DFT results

Within PBEsol, Li2SiSe2S (Cmc21) is found to have a hole mass (harmonic mean over directions) of 0.788 m_e.

monoclinic Pb2Sb2Te3S2 (#8) was studied in r2SCAN, where its hole mass (harmonic mean over directions) equals 0.176 m_e.

triclinic C5H4N2O3S2 (#2) (-1.2% (001) biaxial strain) was studied in r²SCAN+D3(BJ) (remark: doubtful), where its hole mass (harmonic mean over directions) equals 1.795 m_e.

Within GLLB-SC, Sr2CaB2Se6 (C2/m) (on the lattice of Ba2CaB2Se6) is found to have a hole mass (harmonic mean over directions) of 0.753 m_e.

Within r2SCAN, orthorhombic Si2CN4 (#41) (-4.5% (010) biaxial strain) (remark: doubtful) is found to have a hole mass (harmonic mean over directions) of 1.784 m_e.

Within PBEsol, orthorhombic BAl6P2As5 (#44) ((001) biaxial strain, ε∥ = +1%, ε⊥ = 0) is found to have a hole mass (harmonic mean over directions) of 0.274 m_e, an energy relative to the unstrained cell of 2.255 meV/atom and a mean in-plane stress, positive in tension of 1.721 GPa.

Within PBEsol, rhombohedral Na4AuI5 (#166) is found to have a hole mass (harmonic mean over directions) of 0.795 m_e.

trigonal PbBeZn2Te4 (#156) was studied in r2SCAN, where its hole mass (harmonic mean over directions) equals 0.351 m_e and its median energy of the optical transitions equals 4.284 eV.